Calculations on Ni at the Cu/TaN coincidence phase boundary, (111) plane of Cu against the Ta-terminated (0001) plane of WC-type TaN (1 solute per 0.66 nm², 4:3 surface unit cell match, twist angle 30°, TaN strain -0.6% and -0.6%) with DFT (r2SCAN) (remark: not checked against measurements; an idealized interface, with no sites tried inside the TaN; the host has moments that may be an artifact; the conductor would break within itself first) yield a surface segregation energy E_seg^surf relative to substitution in bulk Cu, solute on the Cu fracture surface (negative if bound) of 0.03 eV.

Calculations on Ti segregated at the Σ5 (210)[001] symmetric tilt grain boundary in fcc Cu (one impurity atom per 0.86 nm²) with DFT (r2SCAN) (remark: not checked against measurements) yield a ΔE_seg,FS from substitutional bulk Cu, minimum-energy site on either fracture surface, negative if bound of -0.31 eV.